First-principles data

Task: estimate the r2SCAN with half a core hole result for an O atom (neighbours Ga at 1.89 Å (which has 4 O), Ga at 1.90 Å (4 O), Ga at 1.97 Å (4 O); 3.83 Å from the defect) at an O vacancy (charge +2; the missing O was bonded to 2 In and 1 Ga; nearest metals In at 2.5 Å, Ga at 3.0 Å, In at 3.0 Å, Zn at 3.1 Å and In at 3.3 Å) in InGaZnO4 in a low-density amorphous state at 5.53 g/cm³ (1 eV line broadening, absolute energy scale set by the measured peak of ZnO) (remark: not checked against measurements; a learned potential made the glass).
Answer: peak cross-section of the O K-edge absorption (1st of 2 peaks) 1.47 Mb and peak cross-section of the O K-edge absorption (2nd of 2 peaks) 0.82 Mb